DFT results

| Formula | Case | Theory | Remark | Result |
|---|---|---|---|---|
| monoclinic (P21/c) Hf0.5Zr0.5O2 with Y on 6.25% of the cation sites, compensating vacancies on 1.56% of the O sites and uncompensated vacancies on 1.56% of the O sites | stress-free, one quasi-random Hf15Zr15Y2O62 cell | HSE06 | not checked against measurements; only r2SCAN+rVV10 found the lowest electronic state | min(apc, bpc, cpc) 5.161 angstrom; intermediate pseudo-cubic cell parameter 5.197 angstrom; longest pseudocubic axis 5.325 angstrom |
| Pca2_1 Hf0.5Zr0.5O2 (110) slab in vacuum (8 cation layers) | pristine surfaces, 2×1 lateral cell, c-axis polarization, Hf and Zr occupying alternate cation planes | r2SCAN+rVV10 | not checked against measurements | mean bond length in cation plane 1 from each surface, averaged over both sides 2.068 angstrom; mean bond length in cation plane 2 from each surface, averaged over both sides 2.132 angstrom; mean bond length in cation plane 3 from each surface, averaged over both sides 2.135 angstrom; mean bond length in cation plane 4 from each surface, averaged over both sides 2.140 angstrom |